First-principles data

## Ba5Pd2Sn (I4/mcm), 119Sn Mössbauer spectrum
DFT-r2SCAN results
isomeric shift of Sn referred to CaSnO$_3$ or SnO$_2$: 1.93 mm/s
nuclear quadrupole splitting of Sn: 0.06 mm/s
principal component of the electric field gradient at the tin site: -0.74 ×10²¹ V/m²
EFG asymmetry parameter η at the Sn site: 0.00

## La$_8$SnBi$_5$ (I-4, no. 82), recoil-free γ-ray resonance absorption by tin-119
r²SCAN+rVV10 results
isomeric shift of Sn referred to CaSnO$_3$ or SnO$_2$: 1.89 mm/s
nuclear quadrupole splitting of Sn: -0.41 mm/s
principal component of the electric field gradient at the tin site: 4.93 ×10²¹ V/m²
EFG asymmetry parameter η at the Sn site: 0.00

## Ba5Pt2Sn (I4/mcm), 119Sn Mössbauer spectrum
DFT-r2SCAN results
isomeric shift of Sn referred to CaSnO$_3$ or SnO$_2$: 1.94 mm/s
nuclear quadrupole splitting of Sn: 0.18 mm/s
principal component of the electric field gradient at the tin site: -2.16 ×10²¹ V/m²
EFG asymmetry parameter η at the Sn site: 0.00